Computed values

r2SCAN+rVV10 run on bare bixbyite In2O3(111), top In atom (originally bonded to 5 O) carrying 2 OCH3 (the surface has 2 H on its O atoms), 1.78 nm² cell (remark: a state may be metastable) finished: Bader charge of the In atom = 1.92 e, total Bader charge of the ligands = -1.33 e, outward displacement of the In atom = -0.08 Å, length of the In atom's shortest bond to the surface = 2.07 Å, number of the In atom's remaining bonds to the surface = 3